a shorted capacitor of polar (Pca21) Hf0.5Zr0.5O2 (001) between Ag(110) electrodes, 8 cation planes thick, ordered alloy, fcc Ag strained to fit the film, abrupt single-domain model, polarization counted from cubic fluorite by TASK on r2SCAN+rVV10 geometries (remark: the same calculation in HSE06 missed its lab check; the electrode is strained by up to 6.8%; an electrode reconstructed) -> electron Schottky barrier height with polarization pointing away from the interface 3.07 eV, electron SBH at the interface on the head side of the polarization vector 2.57 eV, hole barrier height for polarization directed away from the interface 2.30 eV, p-type SBH (polarization into the interface) 2.80 eV